Computed values

Y5SbAs4 (Immm) / DFT-LDA / N(E) within ~0.2 eV of E_F 0.127 states/eV per atom
InAl2AsPSb (C2) / PET-MAD-S 1.6 (machine-learned potential) / compression modulus 61 GPa